DFT results

One impact of a neutral 75 eV Ar atom on clean Mo(110) (at normal incidence, aiming point 0.1 Å from the highest Mo atom, line of incidence 0.10 Å from surface Mo and 1.47 Å from Mo at a depth of 2.1 Å, substrate at 0 K) was studied in DFT-r2SCAN (remark: not checked against measurements; a longer run might end differently; not converged with the k-mesh; one trajectory, not a mean), where its ΔE from the pre-impact slab and free projectile to the relaxed slab and everything that left it, at rest equals 2.99 eV.

Nb on Hf's site next to S on O's site in monoclinic HfO2 [P21/c] (charge +1, on the O site with 3 Hf at 2.04 to 2.14 Å, atom: S with 1 Nb at 2.32 Å, 4 Hf at 2.41 to 3.19 Å and 9 O at 2.64 to 2.99 Å, part of the defect) was studied in PBEsol ΔSCF on r2SCAN geometries (remark: such values missed their lab check, which had only other elements), where its S 2p binding energy minus that of sulfur substituting for oxygen in charge state 0 equals 0.46 eV.

Within DFT-r2SCAN, an O atom (bonded to 1 In and 2 Ga; 3.33 Å from the defect) at an O vacancy with one H 2.7 Å away (charge -1; as H on metal; the missing O was bonded to 2 In and 1 Zn; the metals nearest to the vacant site are Zn at 1.7 Å, In at 1.7 Å, In at 2.3 Å, Zn at 3.2 Å and In at 3.3 Å) in amorphous InGaZnO4 with a low mass density of 5.53 g cm⁻³ (remark: such values missed their lab check; a learned potential made the glass; metals trap two of the electrons, and in HSE06 such forms are almost never as stable as charge +1) is found to have an electric quadrupole coupling constant C_Q of the O-17 nucleus of 5.53 MHz and an EFG asymmetry parameter η of 0.43.

The complex formed by substitutional carbon on the aluminum site and substitutional silicon on the aluminum site in alpha-alumina [R-3c] (global-minimum configuration found for each charge state) was studied in DFT-r2SCAN (remark: not checked against measurements), where its relaxation volume of the defect with charge 0 equals -3.0 Å^3, its slope of the defect formation energy versus biaxial strain in the (001) plane (tensile positive) for charge state 0 equals 161 meV/% and its formation energy change per unit tensile strain under [100] uniaxial stress, defect charge 0 equals 57 meV/%.